First-principles data

compound; space group; system; functional; remark; result
Hg3CdS4; Pmn21; Li on Hg's site, site 2a at 0 0.17 0; r2SCAN+rVV10 with HSE06 band edges; -; "(0/−1) charge transition level above the VBM 0.03 eV; (0/−1) charge transition level below the CBM 0.86 eV"
monoclinic GaZnCuSe3; Cm; substitutional magnesium impurity at the gallium site (MgGa); r2SCAN with HSE06 band edges; -; "(0/−1) charge transition level above the VBM 0.32 eV; (0/−1) charge transition level below the CBM 0.88 eV"
orthorhombic MgSrF4; Cmc2_1; fluorine vacancy (VF), site 4a at 0 0.47 0.39; r2SCAN with HSE06 band edges; -; "(+1/0) charge transition level above the VBM 7.67 eV; (+1/0) charge transition level below the CBM 1.45 eV; (0/−1) charge transition level above the VBM 7.94 eV; (0/−1) charge transition level below the CBM 1.18 eV"
hexagonal SiP2O7; P6_3/m; substitutional boron impurity at the silicon site (BSi); r2SCAN with HSE06 band edges; further charges may be stable; "(0/−1) charge transition level above the VBM 2.32 eV; (0/−1) charge transition level below the CBM 5.87 eV"
hexagonal InYO3; P6_3cm; oxygen interstitial (O(i)); hybrid DFT (HSE06); -; "(+2/+1) charge transition level above the VBM 0.63 eV; (+2/+1) charge transition level below the CBM 2.95 eV; (+1/0) charge transition level above the VBM 0.91 eV; (+1/0) charge transition level below the CBM 2.68 eV; (0/−2) charge transition level above the VBM 2.28 eV; (0/−2) charge transition level below the CBM 1.31 eV"
CdZn4Se5; I-4m2; F on Se's site, site 2c at 0 0.5 0.25; hybrid DFT (HSE06); further charges may be stable; "(+1/−1) charge transition level above the VBM 2.07 eV; (+1/−1) charge transition level below the CBM 0.04 eV"
SiC; P63mc; C vacancy, site 2a at 0 0 0.17; hybrid DFT (HSE06); -; "(+2/+1) charge transition level above the VBM 1.49 eV; (+2/+1) charge transition level below the CBM 1.39 eV; (+1/0) charge transition level above the VBM 1.62 eV; (0/−1) charge transition level above the VBM 2.85 eV; (0/−1) charge transition level below the CBM 0.02 eV"
half-Heusler NiYSb; -; yttrium vacancy (VY); r2SCAN with HSE06 band edges; -; "(0/−1) charge transition level above the VBM 0.13 eV; (0/−1) charge transition level below the CBM 0.31 eV; (−1/−2) charge transition level above the VBM 0.31 eV; (−1/−2) charge transition level below the CBM 0.13 eV"
orthorhombic NbK3Se4; Pnma; hydrogen interstitial (H(i)); hybrid DFT (HSE06); further charges may be stable; "(+1/−1) charge transition level above the VBM 1.69 eV; (+1/−1) charge transition level below the CBM 0.96 eV"
reidite (ZrSiO4); I41/a; O vacancy; DD-RSH-CAM; -; "(+2/0) charge transition level above the VBM 4.77 eV; (+2/0) charge transition level below the CBM 2.54 eV; (0/−1) charge transition level above the VBM 6.13 eV; (0/−1) charge transition level below the CBM 1.18 eV; (−1/−2) charge transition level above the VBM 7.29 eV; (−1/−2) charge transition level below the CBM 0.02 eV"
Mg(NH3)2Cl2; C2/m; Cl vacancy; hybrid DFT (HSE06); The perfect crystal gains by a distortion that a defect or a carrier set off in another calculation, so it is probably unstable at 0 K, and these numbers are for the undistorted form; "(+1/0) charge transition level above the VBM 4.85 eV; (+1/0) charge transition level below the CBM 1.52 eV; (0/−1) charge transition level above the VBM 5.50 eV; (0/−1) charge transition level below the CBM 0.87 eV"
BaY2Si2O7F2; P-1; V on Y's site; hybrid DFT (HSE06); -; "(+2/+1) charge transition level above the VBM 0.48 eV; (+2/+1) charge transition level below the CBM 6.45 eV; (+1/0) charge transition level above the VBM 1.83 eV; (+1/0) charge transition level below the CBM 5.10 eV; (0/−1) charge transition level above the VBM 3.96 eV; (0/−1) charge transition level below the CBM 2.97 eV"
monoclinic Bi5RbTe8; C2/m; bismuth vacancy (VBi), site 4i at 0.2 0 0.85; hybrid DFT (HSE06); -; "(+3/+1) charge transition level above the VBM 0.21 eV; (+3/+1) charge transition level below the CBM 0.97 eV; (+1/−1) charge transition level above the VBM 0.52 eV; (+1/−1) charge transition level below the CBM 0.65 eV; (−1/−3) charge transition level above the VBM 0.60 eV; (−1/−3) charge transition level below the CBM 0.57 eV"
orthorhombic LiVO5Te; P2_12_12_1; tellurium on the lithium site (Te(Li)); r2SCAN with HSE06 band edges; -; "(+5/+3) charge transition level above the VBM 1.07 eV; (+5/+3) charge transition level below the CBM 2.95 eV; (+3/+2) charge transition level above the VBM 2.15 eV; (+3/+2) charge transition level below the CBM 1.87 eV; (0/−1) charge transition level above the VBM 4.01 eV; (0/−1) charge transition level below the CBM 0.01 eV"
triclinic Ba3V2O18P4; P-1; oxygen interstitial (O(i)); DD-RSH-CAM; -; "(+2/+1) charge transition level above the VBM 1.36 eV; (+2/+1) charge transition level below the CBM 3.95 eV; (+1/0) charge transition level above the VBM 2.80 eV; (+1/0) charge transition level below the CBM 2.51 eV; (0/−2) charge transition level above the VBM 3.74 eV; (0/−2) charge transition level below the CBM 1.57 eV"
LaZn3As3; Pnma; interstitial H; r2SCAN with HSE06 band edges; -; "(+1/0) charge transition level above the VBM 0.44 eV; (+1/0) charge transition level below the CBM 0.01 eV; (0/−1) charge transition level above the VBM 0.44 eV; (0/−1) charge transition level below the CBM 0.00 eV"
tetragonal ScBa2O3F; I4mm; barium vacancy (VBa), site 2a at 0 0 0; r2SCAN with HSE06 band edges; -; "(−1/−2) charge transition level above the VBM 0.95 eV; (−1/−2) charge transition level below the CBM 4.09 eV"
orthorhombic Ga5As3Se3; Pmm2; selenium on the arsenic site (SeAs), site 2g at 0 0.17 0.76; r2SCAN+rVV10 with HSE06 band edges; -; "(+1/0) charge transition level above the VBM 1.46 eV; (+1/0) charge transition level below the CBM 0.01 eV"
Ta2Pt3Se8; Pbam; Ta on Pt's site, site 2a at 0 0 0; r2SCAN with HSE06 band edges; -; "(+3/+2) charge transition level above the VBM 0.11 eV; (+3/+2) charge transition level below the CBM 1.06 eV; (+2/+1) charge transition level above the VBM 0.56 eV; (+2/+1) charge transition level below the CBM 0.61 eV; (+1/0) charge transition level above the VBM 1.13 eV; (+1/0) charge transition level below the CBM 0.04 eV"
w-AlN; -; substitutional chromium impurity at the aluminum site (CrAl); r2SCAN with HSE06 band edges; -; "(0/−1) charge transition level above the VBM 3.94 eV; (0/−1) charge transition level below the CBM 1.66 eV; (−1/−2) charge transition level above the VBM 5.14 eV; (−1/−2) charge transition level below the CBM 0.46 eV"
monoclinic Al7BN8; Cm; nitrogen on the boron site (NB); r2SCAN with HSE06 band edges; -; "(+2/+1) charge transition level above the VBM 0.92 eV; (+2/+1) charge transition level below the CBM 4.17 eV; (+1/0) charge transition level above the VBM 1.94 eV; (+1/0) charge transition level below the CBM 3.14 eV; (0/−1) charge transition level above the VBM 1.98 eV; (0/−1) charge transition level below the CBM 3.11 eV"
monoclinic Bi3LaSe6; P2_1/m; hydrogen interstitial (H(i)); r2SCAN+rVV10 with HSE06 band edges; -; "(+1/−1) charge transition level above the VBM 1.02 eV; (+1/−1) charge transition level below the CBM 0.55 eV"
monoclinic Mo2YSbO9; C2/c; substitutional nitrogen impurity at the oxygen site (NO), site 8f at 0.19 0.41 0.92; DD-RSH-CAM; -; "(+1/0) charge transition level above the VBM 1.78 eV; (+1/0) charge transition level below the CBM 3.68 eV; (0/−1) charge transition level above the VBM 2.30 eV; (0/−1) charge transition level below the CBM 3.16 eV"
rhombohedral GaInZnO4; R3m; substitutional tungsten impurity at the indium site (WIn); hybrid DFT (HSE06); further charges may be stable; "(+3/+2) charge transition level above the VBM 1.73 eV; (+3/+2) charge transition level below the CBM 1.30 eV; (+2/+1) charge transition level above the VBM 2.49 eV; (+2/+1) charge transition level below the CBM 0.54 eV"
coesite (SiO2); C2/c; lithium interstitial (Li(i)); r2SCAN with HSE06 band edges; further charges may be stable; "(+1/0) charge transition level above the VBM 6.33 eV; (+1/0) charge transition level below the CBM 1.38 eV"
m-HfO2; -; substitutional lanthanum impurity at the hafnium site complexed with a substitutional barium impurity at the hafnium site (LaHf–BaHf); DFT (r2SCAN); the host may rearrange around Ba_Hf–La_Hf(-1); (−1/−3) charge transition level above the VBM 0.97 eV
rhombohedral Pt2RbS3; R-3m; substitutional bromine impurity at the sulfur site (BrS); hybrid DFT (HSE06); -; "(+1/0) charge transition level above the VBM 1.20 eV; (+1/0) charge transition level below the CBM 0.97 eV; (0/−1) charge transition level above the VBM 1.86 eV; (0/−1) charge transition level below the CBM 0.31 eV"
marcasite-type RuTe2; Pnnm; Br on Te's site; r2SCAN with HSE06 band edges; -; "(+1/0) charge transition level above the VBM 0.46 eV; (+1/0) charge transition level below the CBM 0.62 eV; (0/−1) charge transition level above the VBM 0.80 eV; (0/−1) charge transition level below the CBM 0.28 eV"
YZnAsO; P4/nmm; Al on Zn's site; r2SCAN with HSE06 band edges; further charges may be stable; "(+1/−1) charge transition level above the VBM 1.69 eV; (+1/−1) charge transition level below the CBM 0.10 eV"
SrSc2O4; Pnma; interstitial Sc; hybrid DFT (HSE06); -; "(+3/+2) charge transition level above the VBM 3.80 eV; (+3/+2) charge transition level below the CBM 1.36 eV"
In2S3; I41/amd; interstitial H; hybrid DFT (HSE06); -; "(+1/0) charge transition level above the VBM 1.85 eV; (+1/0) charge transition level below the CBM 0.02 eV"
AgGaTe2; I-42d; interstitial Ag; r2SCAN+rVV10 with HSE06 band edges; -; "(+1/0) charge transition level above the VBM 1.24 eV; (+1/0) charge transition level below the CBM 0.01 eV"